Ni₄AlPSe₄ [No. 156] was studied in r²SCAN+rVV10, where its formation energy equals -0.50 eV/atom.
Te₂S₃ [No. 154] was studied in r²SCAN, where its formation energy equals 0.04 eV/atom.
Within r²SCAN, BaLaGe3 [I-42d] is found to have a formation energy of -0.73 eV/atom.
Rb₆Sr₆Lu₆Ag₂SnTe₇O₄₂ [No. 148] was studied in r²SCAN, where its formation energy equals -2.27 eV/atom.
Within r²SCAN, YCu₃O₃ [No. 167] is found to have a formation energy of -1.56 eV/atom.
Mg₃Al₃N₅ [No. 166] was studied in HSE06, where its formation energy equals -1.07 eV/atom.
Within r²SCAN+rVV10, Y₂Co₂Se₅ [No. 2] is found to have a formation energy of -1.26 eV/atom.
Within r²SCAN+rVV10, Y₄As₂Se₃ [No. 71] is found to have a formation energy of -2.02 eV/atom.
CrSbSe₃ [No. 62] was studied in r²SCAN+rVV10, where its formation energy equals -0.59 eV/atom.
Cu2MoTe4 [P3m1] (no spin) was studied in r²SCAN+rVV10, where its formation energy equals -0.13 eV/atom.
Within r²SCAN, Cr₂WO₇ [No. 8] is found to have a formation energy of -1.95 eV/atom.
Within r²SCAN, SrRu₂Te₅ [No. 31] is found to have a formation energy of -0.49 eV/atom.
Pt₃AgO [No. 10] was studied in r²SCAN, where its formation energy equals -0.19 eV/atom.
Within r²SCAN, Sc₂ZrCoPd₈ [No. 123] is found to have a formation energy of -0.78 eV/atom.
Within r²SCAN, FeF₄ [No. 18] is found to have a formation energy of -2.19 eV/atom.
Within r²SCAN, Zr₄C₃ [No. 15] is found to have a formation energy of -0.94 eV/atom.
Within r²SCAN, YZr₂Se [No. 129] (spin-unpolarized) is found to have a formation energy of -0.90 eV/atom.
Within r²SCAN+U+rVV10, Tl₃MnO₆ [No. 73] is found to have a formation energy of -1.12 eV/atom.
Within r²SCAN+rVV10, Mn₅PtAs₂ [No. 99] is found to have a formation energy of -0.24 eV/atom.
BaTiSe₃ [No. 36] was studied in r²SCAN, where its formation energy equals -1.76 eV/atom.
AuSnO(BO₃) [No. 2] was studied in r²SCAN+rVV10, where its formation energy equals -1.60 eV/atom.
Ca₂Cu₃Mn₃Tc₈O₂₄ [No. 200] was studied in HSE06, where its formation energy equals -1.67 eV/atom.
Within r²SCAN+rVV10, MgAuInSe₂ [No. 11] is found to have a formation energy of -0.82 eV/atom.
Within r²SCAN, KSiNH₄F₁₄ [No. 1] is found to have a formation energy of -1.91 eV/atom.
Within r²SCAN, LiHgPb2 [Cmmm] is found to have a formation energy of -0.18 eV/atom.
Within r²SCAN, BaCu₃NbO₅ [No. 2] is found to have a formation energy of -1.85 eV/atom.
MgNiAl₅ [No. 51] was studied in r²SCAN, where its formation energy equals -0.23 eV/atom.
Na₂SnOsO₆ [No. 14] was studied in r²SCANh, where its formation energy equals -1.54 eV/atom.
TaFe₂As₃ [No. 187] was studied in r²SCAN+rVV10, where its formation energy equals -0.25 eV/atom.
Pd₄Zn₃ [No. 148] was studied in r²SCAN, where its formation energy equals -0.53 eV/atom.
Within r²SCAN, Al₂Hf₃N₅ [No. 156] is found to have a formation energy of -1.31 eV/atom.
Within r²SCAN+U, MgW₉O₂₄ [No. 146] is found to have a formation energy of -2.13 eV/atom.